## ThZrSb2Te2 in Imm2
r2SCAN+D4 results
1064 nm reflectivity contrast between light polarizations: 48 points